DFT results

At the r2SCAN level, a Zr interstitial (Zr(i)) in baddeleyite (O2Zr) (charge +2) shows a Bader charge on a single Zr atom at 2.9 Å from the defect centre of 2.58 e, a Bader charge on a single Zr atom at 3.0 Å from the defect centre of 2.60 e, a Bader charge on a single O atom at 3.2 Å from the defect centre of -1.36 e, a Bader charge on a single Zr atom at 3.2 Å from the defect centre of 2.64 e, a Bader charge on a single Zr atom at 3.3 Å from the defect centre of 2.66 e and a Bader charge on a single O atom at 3.4 Å from the defect centre of -1.36 e.